Calculated properties

r²SCAN with half a core hole gives an O atom (neighbours Zn at 1.87 Å (which has 4 O), Zn at 1.97 Å (5 O), In at 2.04 Å (6 O)) in amorphous InGaZnO4 (quenched structure 7, no defects, broadening of 1 eV, energy axis shifted so the ZnO peak matches experiment) (remark: not checked against measurements; a learned potential made the glass) an O K-edge XANES peak height (absolute cross section, peak 1 of 4) of 0.73 Mb, a maximum cross-section σ_max of O K-edge absorption peak 2 of 4 of 0.94 Mb, a photoabsorption cross-section σ at the 3rd of 4 O K-edge peaks of 1.05 Mb and an oxygen K-edge X-ray absorption cross section at peak 4 of 4 of 0.55 Mb.